Computed values

bare CoSi2(111) slab whose topmost trilayer is Si–Co–Si, N atom (bonded to 2 C and Hf, and to Si of the surface; one of 3 alike) of intact adsorbed HfCp(NMe2)3, surface concentration Γ = 0.91 nm⁻² by RPBE ΔSCF on r²SCAN+rVV10 geometries (remark: its lab check passed, but had no case like this) → core-level N 1s binding energy (from the Fermi level, calibrated to one measured line) 399.12 eV
H-terminated Si0.5Ge0.5(100)-(2×1) (one H per dimer atom), reacted HCOOH (turned into CH3O2 (with H from the slab, on Si)), surface concentration Γ = 0.82 nm⁻² by r²SCAN on r²SCAN+rVV10 geometries (remark: one random arrangement of the alloy; other products may be lower) → shift of the vacuum level by the adsorbate (relative to the adsorbate-free surface) -0.01 eV
amorphous indium gallium zinc oxide with an atomic ratio of In:Ga:Zn = 4:1:1, O atom (bonded to 2 In and 1 Zn; 3.98 Å from the defect) at an O vacancy holding one H (charge +1; as H on metal; the missing O was bonded to 4 In; nearest metals In at 2.0 Å, In at 2.3 Å, In at 2.6 Å, In at 2.6 Å and In at 3.5 Å) by r²SCAN (remark: such values missed their lab check; a learned potential made the glass) → quadrupole coupling C_Q of ¹⁷O 5.76 MHz, field-gradient asymmetry η 0.34
bare C54-TiSi2(001), reaction MoCp2H2 → MoH2(C5H5)* + C5H5* (MoCp2H2 = bis(cyclopentadienyl)dihydridomolybdenum), 1.57 nm² cell by rev-vdW-DF2//r²SCAN+rVV10 (remark: not checked against measurements; other bonds change too; the slab has a lower form) → reaction energy (from the separated reactants to the adsorbed products) -3.60 eV
amorphous Al2O3 with 7.2 OH per nm², reaction TiCl4 → TiCl3* + Cl*, 1.11 nm² cell, gas at 10 Pa by transition-state theory on ωB97M-V//r²SCAN+rVV10 (remark: r2SCAN+rVV10 missed its lab check on sticking probabilities; an unconfirmed saddle; one patch of a glass that a learned potential made; other bonds change too; the saddle may be that of another motion; the slab has a lower form; with estimated vibrations) → log10 of the rate constant of the reaction from the adsorbed state in s⁻¹ (250 °C) 8.6
a-InGaZnO4 (cooling rate 3 K/ps), O atom (bonded to 2 In, 1 Ga and 1 Zn; 3.41 Å from the defect) at an O vacancy holding one H (charge -1; as H on metal; the missing O was bonded to 1 Ga and 3 Zn; nearest metals Zn at 2.0 Å, Ga at 2.0 Å, In at 2.1 Å, Zn at 2.8 Å and Ga at 2.9 Å) by r²SCAN (remark: such values missed their lab check; a learned potential made the glass; metals trap two of the electrons, and in HSE06 such forms are almost never as stable as charge +1) → quadrupole coupling C_Q of ¹⁷O 2.04 MHz, field-gradient asymmetry η 0.46
Ag at the Σ7 (21-30)[0001] STGB in hcp Ru, solute coverage 1.64 atoms/nm² by GGA-PBEsol (remark: the same calculation in r2SCAN missed its lab check) → segregation energy from its most stable site in bulk Ru (negative if bound) (most stable site) -1.45 eV
reaction TaCp(CO)4* + H* → Ta(CO)4* + CpH* on Si-terminated TaSi2(10-12) by optB88-vdW//rev-vdW-DF2 (remark: this method puts whole depositions too far uphill; the surface itself rearranges) → reaction energy (each species adsorbed separately) -0.61 eV
aluminium nitride, Na dopant on an Al site (Na_Al), charge state -2 by r²SCAN (remark: such values missed their lab check) → initial-state N 1s binding-energy shift from the perfect crystal (mean over 3 atoms 2.2 Å from the defect's centre, the lower in value of 2 sorts there) -2.26 eV, initial-state N 1s binding-energy shift from the perfect crystal (one atom 2.2 Å from the defect's centre, the higher in value of 2 sorts there) -1.92 eV, initial-state N 1s binding-energy shift from the perfect crystal (one atom 3.1 Å from the defect's centre) -0.84 eV
freestanding (010)-oriented antipolar Pbca Hf0.5Zr0.5O2 thin film with a thickness of 6 cation layers, indexed on a 10.0 × 5.2 × 5.1 Å cell, Hf and Zr in alternate planes, in-plane lattice relaxed, with areas as cut, bare by one-shot HSE06 on r²SCAN+rVV10 orbitals and geometries (remark: not checked against measurements) → surface energy (mean of both faces) 1.64 J/m2, energy relative to the bulk monoclinic (P21/c) phase 487.1 meV per cation, energy of the crystal that it was cut from relative to the bulk monoclinic (P21/c) phase 54.8 meV per cation
the reaction RhCl(PF3)2* + AlCl3* → Rh(PF3)2* + AlCl4* on Al/Rh-terminated RhAl(110) by r²SCAN+rVV10//rev-vdW-DF2 (remark: the same calculation in rev-vdW-DF2 missed its lab check; only an estimate, as no saddle converged; further bonds break past the saddle) → activation barrier from the separately adsorbed reactants 0.76 eV
the reaction CHCHO* → HCO* + CH* on W(110) by rev-vdW-DF2 (remark: not checked against measurements) → reaction energy (each species adsorbed separately) -0.85 eV